Relaxed structures from a DFT study of EtSH adsorbed on GaN(10-10), with one F on each top Ga and one H on each top N

They can include metastable forms and reference structures, such as a clean host or a free molecule. Learned potentials proposed many of the starting structures, and made any amorphous part.

A slab (C2F12Ga48H18N48S), relaxed in r2SCAN+rVV10 with the first 60 atoms held:
129
Lattice="10.8451 0 0 -4.9375 9.0948 0 0 0 33" pbc="T T F"
F 1.775 0.061 5
F 4.566 1.577 5.001
F 7.358 3.093 5.001
F -0.695 4.609 5
F 2.098 6.124 5
F 4.889 7.641 5
H 8.356 1.256 5.646
H 0.303 2.772 5.646
H 3.095 4.287 5.646
H 5.887 5.803 5.646
H -2.166 7.319 5.646
H 0.626 8.835 5.646
Ga 1.409 0.735 6.594
N 8.537 0.923 6.599
Ga 4.201 2.25 6.594
N 0.484 2.439 6.599
Ga 6.993 3.766 6.594
N 3.276 3.954 6.599
Ga -1.06 5.282 6.594
N 6.068 5.47 6.599
Ga 1.732 6.798 6.594
N -1.985 6.986 6.599
Ga 4.524 8.314 6.594
N 0.807 8.502 6.599
Ga 6.811 0.772 7.478
N 3.098 0.953 7.52
Ga -1.242 2.288 7.478
N 5.89 2.469 7.52
Ga 1.55 3.803 7.478
N -2.163 3.984 7.52
Ga 4.343 5.319 7.478
N 0.629 5.5 7.52
Ga -3.711 6.835 7.478
N 3.421 7.016 7.52
Ga -0.918 8.351 7.478
N -4.632 8.532 7.52
Ga 0 0 9.345
N 7.122 0.199 9.311
Ga 2.792 1.516 9.345
N -0.931 1.714 9.311
Ga 5.585 3.031 9.345
N 1.862 3.23 9.311
Ga -2.469 4.547 9.345
N 4.654 4.746 9.312
Ga 0.324 6.063 9.345
N -3.399 6.262 9.311
Ga 3.116 7.579 9.345
N -0.607 7.777 9.311
Ga 5.423 0 10.237
Ga 8.214 1.516 10.238
Ga 0.162 3.032 10.237
Ga 2.954 4.548 10.237
Ga 5.746 6.063 10.238
Ga -2.307 7.579 10.237
N 1.7 0.198 10.264
N 4.492 1.714 10.264
N 7.284 3.23 10.265
N -0.769 4.745 10.264
N 2.023 6.261 10.264
N 4.816 7.777 10.264
Ga 1.396 0.759 12.095
N 8.518 0.955 12.069
Ga 4.187 2.275 12.094
N 0.466 2.472 12.069
Ga 6.979 3.79 12.096
N 3.259 3.988 12.069
Ga -1.072 5.306 12.096
N 6.051 5.503 12.071
Ga 1.719 6.822 12.096
N -2.002 7.019 12.069
Ga 4.511 8.337 12.095
N 0.79 8.535 12.069
Ga 6.818 0.759 12.989
N 3.097 0.956 13.018
Ga 9.608 2.276 12.985
N 5.886 2.472 13.021
Ga 1.556 3.793 12.986
N 8.678 3.987 13.016
Ga 4.35 5.307 12.989
N 0.628 5.507 13.021
Ga -3.701 6.82 12.989
N 3.42 7.02 13.021
Ga -0.91 8.338 12.986
N -4.633 8.533 13.017
Ga 10.833 0.016 14.845
N 7.123 0.197 14.814
Ga 2.783 1.536 14.847
N 9.913 1.709 14.809
N 1.864 3.231 14.811
N 4.658 4.744 14.816
N -3.391 6.256 14.817
N -0.605 7.776 14.813
Ga 5.574 3.044 14.853
Ga 8.371 4.554 14.851
Ga 0.315 6.079 14.858
Ga 3.108 7.597 14.852
N 1.711 0.174 15.711
Ga 8.228 1.495 15.742
N 4.506 1.681 15.732
Ga 0.169 3.008 15.73
N 7.297 3.191 15.722
Ga 2.964 4.529 15.733
N -0.747 4.712 15.709
Ga 5.762 6.043 15.737
N 2.044 6.234 15.73
Ga -2.299 7.57 15.726
N 4.835 7.744 15.727
Ga 0.496 9.074 15.738
H 1.536 0.498 16.668
H 4.325 2.014 16.685
H 7.151 3.517 16.683
H -0.956 4.944 16.691
H 1.861 6.561 16.684
H 4.653 8.083 16.677
F 8.604 0.786 17.322
F 0.567 2.323 17.32
F 3.325 3.872 17.339
F 6.136 5.407 17.348
F 0.855 8.405 17.339
F -1.979 7.059 17.39
H 0.895 4.764 18.116
S -2.04 4.039 18.788
H -2.455 5.318 18.813
H 0.061 6.185 18.805
C 0.511 5.217 19.033
C -0.476 4.278 19.702
H 1.372 5.382 19.685
H -0.062 3.273 19.787
H -0.738 4.623 20.702

A slab (C2F12Ga48H18N48S), relaxed in r2SCAN+rVV10 with the first 60 atoms held:
129
Lattice="10.8451 0 0 -4.9375 9.0948 0 0 0 33" pbc="T T F"
F 1.775 0.061 5
F 4.566 1.577 5.001
F 7.358 3.093 5.001
F -0.695 4.609 5
F 2.098 6.124 5
F 4.889 7.641 5
H 8.356 1.256 5.646
H 0.303 2.772 5.646
H 3.095 4.287 5.646
H 5.887 5.803 5.646
H -2.166 7.319 5.646
H 0.626 8.835 5.646
Ga 1.409 0.735 6.594
N 8.537 0.923 6.599
Ga 4.201 2.25 6.594
N 0.484 2.439 6.599
Ga 6.993 3.766 6.594
N 3.276 3.954 6.599
Ga -1.06 5.282 6.594
N 6.068 5.47 6.599
Ga 1.732 6.798 6.594
N -1.985 6.986 6.599
Ga 4.524 8.314 6.594
N 0.807 8.502 6.599
Ga 6.811 0.772 7.478
N 3.098 0.953 7.52
Ga -1.242 2.288 7.478
N 5.89 2.469 7.52
Ga 1.55 3.803 7.478
N -2.163 3.984 7.52
Ga 4.343 5.319 7.478
N 0.629 5.5 7.52
Ga -3.711 6.835 7.478
N 3.421 7.016 7.52
Ga -0.918 8.351 7.478
N -4.632 8.532 7.52
Ga 0 0 9.345
N 7.122 0.199 9.311
Ga 2.792 1.516 9.345
N -0.931 1.714 9.311
Ga 5.585 3.031 9.345
N 1.862 3.23 9.311
Ga -2.469 4.547 9.345
N 4.654 4.746 9.312
Ga 0.324 6.063 9.345
N -3.399 6.262 9.311
Ga 3.116 7.579 9.345
N -0.607 7.777 9.311
Ga 5.423 0 10.237
Ga 8.214 1.516 10.238
Ga 0.162 3.032 10.237
Ga 2.954 4.548 10.237
Ga 5.746 6.063 10.238
Ga -2.307 7.579 10.237
N 1.7 0.198 10.264
N 4.492 1.714 10.264
N 7.284 3.23 10.265
N -0.769 4.745 10.264
N 2.023 6.261 10.264
N 4.816 7.777 10.264
Ga 1.397 0.759 12.095
N 8.519 0.955 12.07
Ga 4.188 2.275 12.095
N 0.466 2.472 12.07
Ga 6.98 3.79 12.096
N 3.257 3.987 12.068
Ga -1.073 5.306 12.095
N 6.05 5.503 12.069
Ga 1.719 6.822 12.096
N -2.002 7.019 12.069
Ga 4.511 8.337 12.096
N 0.788 8.535 12.07
Ga 6.818 0.757 12.989
N 3.097 0.958 13.022
Ga -1.233 2.272 12.989
N 5.888 2.47 13.019
Ga 1.558 3.791 12.988
N -2.163 3.986 13.018
Ga 4.348 5.308 12.985
N 0.626 5.504 13.021
Ga -3.704 6.823 12.985
N 3.417 7.02 13.022
Ga -0.913 8.339 12.989
N -4.632 8.536 13.015
N 7.124 0.195 14.816
N -0.927 1.706 14.815
Ga 5.575 3.049 14.848
N 1.863 3.229 14.814
Ga -2.477 4.564 14.846
N 4.653 4.742 14.807
N -3.396 6.258 14.81
N -0.608 7.776 14.816
Ga -0.003 0.009 14.851
Ga 2.785 1.534 14.855
Ga 0.312 6.079 14.851
Ga 3.108 7.593 14.858
N 1.721 0.172 15.723
Ga 8.226 1.498 15.732
N 4.511 1.686 15.733
Ga 0.172 3.011 15.736
N 7.302 3.199 15.714
Ga 2.965 4.529 15.734
N -0.754 4.715 15.726
Ga 5.76 6.04 15.731
N 2.035 6.229 15.729
Ga -2.302 7.562 15.735
N 4.835 7.737 15.709
Ga 0.495 9.076 15.737
H 1.518 0.469 16.684
H 4.331 2.018 16.686
H 7.121 3.529 16.668
H -0.934 5.042 16.681
H 1.859 6.554 16.685
H 4.755 8.045 16.688
F 3.332 3.887 17.343
F 6.12 5.289 17.305
F -1.967 6.886 17.34
F 0.849 8.412 17.341
F 8.53 0.916 17.374
F 0.521 2.391 17.353
H 3.24 7.668 18.165
H 4.064 6.225 18.834
H 6.612 7.021 18.837
S 6.222 8.307 18.782
C 3.639 7.203 19.069
H 2.793 7.054 19.744
C 4.662 8.121 19.715
H 9.216 0.043 19.792
H 4.927 7.782 20.716
